{"compound": "Cu3Te2", "space_group": "P4mm, #99", "system": "under biaxial strain of +3% in the (001) plane", "method": "DFT-PBEsol", "atomic volume [Å³/atom]": 19.4}
{"compound": "AgCuAs2S2", "space_group": "Pmn21", "system": "-0.5% biaxial strain in the (001) plane", "method": "MACE-MPA-0 (machine-learned potential)", "atomic volume [Å³/atom]": 22.0}